Q: What does SCAN+rVV10 give for ZrSeS (space group Cm)?
A: The enthalpy of mixing ΔH_mix from the P63mc end members ZrS2 and ZrSe2 is 3.693 meV/atom.